DFT results

Compound; Space group; Case; Method; Result; lab value
CdTe; R3m; -; evGW0; theoretical E_gap 1.97 eV; "CdTe (phase not stated): band gap 1.44 eV (300 K, direct; zincblende and wurtzite not distinguished)"
KCd4ScTe6; P-3m1; bands: hse06, direction: fastest, kelvin: 300, field: 100, length: 50; ensemble Monte Carlo (on r2SCAN's valleys corrected by HSE06); "electron drift velocity v_d at E = 100 kV/cm 0.31 10⁷ cm/s; average energy per electron in an electric field of 100 kV/cm 0.056 eV; average electron velocity over the first 50 nm at 100 kV/cm 0.30 10⁷ cm/s; MC-simulated electron mobility μ_n along the applied field 36 cm²/(V s)"; -
Sr4Dy2NiAl2O11; Immm; -; DFT-r2SCAN; V/N 12.5 Å³ per atom; -
Sc5MgB4N4; R-3m; -; DFT-PBEsol; square-wire resistivity ρ (w = 8 nm, T = 300 K) 41.7 μΩ·cm; -
Li4VO4F; Cc; -; DFT-r2SCAN; V/N 11.0 Å³ per atom; -
KAg3Sn4Ge3Si3As12; R3; -; r2SCAN+rVV10; formation enthalpy -0.11 eV/atom; -
Sr2ReC2; Pnma; (011) surface; DFT-PBEsol; electron work function 1.57 eV; -
TlLaW2O8; I-4; -; r2SCAN+rVV10; theoretical E_g^dir 2.97 eV; -
Na2HfF6; P-3m1; -; r2SCAN0; formation enthalpy -3.63 eV/atom; -
SrAuIn6; P4/mmm; -; DFT-r2SCAN; net magnetic moment μ 0.00 μB per atom; -
Li12Mg4Pd5Ge5Te3 (0001) surface; R3m; -; r2SCAN+rVV10; E_surf 0.38 J/m²; -
BaPt4Sn6P6; R-3; -; DFT-r2SCAN; V/N 20.4 Å³ per atom; -
vulcanite CuTe; Pmmn; -; optB86b-vdW; net magnetic moment μ 0.00 μB per atom; -
NaMgSb; P4/nmm; temperature: 900, bands: hse06, doping: 19; Boltzmann transport with scattering in proportion to the density of states (r2SCAN's bands fitted to HSE06's, with spin-orbit coupling); "S (n_e = 10¹⁹ cm⁻³, T = 900 K, τ⁻¹ ∝ DOS) -397 μV K⁻¹; thermopower at 900 K for 10¹⁹ cm⁻³ hole doping with a scattering rate proportional to the density of states 351 μV K⁻¹"; -
In4Ga3Al; I4/mmm; (100) surface; r2SCAN+rVV10; E_surf 0.56 J/m²; -
ScInO3; R-3; -; AMSET without the carriers' screening of phonons (r2SCAN's bands fitted to HSE06's, with spin-orbit coupling); "ratio of POP to total scattering rate for electrons in the pristine crystal at T = 900 K 99 %; AMSET n-type PF_best/PF_worst at 900 K and the optimal doping for the best axis 1.4; n-type PF_max at 900 K (AMSET, best axis) 2.9 μW/(cm K²); electrical conductivity at an electron concentration of 10¹⁹ cm⁻³ and 900 K (AMSET) 13 S/cm; electron drift mobility μ computed using AMSET at a carrier density of 10¹⁹ cm⁻³ and 900 K 8 cm²/(V s)"; -